First-principles data

Q: What does PBE0-D3(BJ)//ωB97X-D3(BJ) give for the gas-phase dissociative electron attachment e⁻ + BCl(OMe) → B(OMe) + Cl⁻ (remark: not checked against measurements)?
A: The thermochemical threshold E_th(0 K) is -0.11 eV.